DFT results

r²SCAN+rVV10 predicts that cubic Ta(110) grown on cubic Fe(110), coincidence cell 3 has a work per unit area to separate the interface into two free surfaces of 5.07 J/m^2, a minimum distance across the interface d_min of 2.44 Å and a contact potential Vc of -0.0577 eV.
r²SCAN+rVV10 predicts that tetragonal Nb5Te4(110) grown on cubic Pd(111) has a work per unit area to separate the interface into two free surfaces of 2.40 J/m^2, a minimum distance across the interface d_min of 2.56 Å and a contact potential Vc of -1.08 eV.
r²SCAN+rVV10 gives cubic Fe(110) grown on tetragonal YVO4(100) (remark: this method failed a lab check: work of separation) a work per unit area to separate the interface into two free surfaces of 1.27 J/m^2.
r²SCAN+rVV10 predicts that cubic Ta(111) grown on rhombohedral BaSiF6(11-20) (remark: this method failed a lab check: work of separation) has a work per unit area to separate the interface into two free surfaces of 0.579 J/m^2.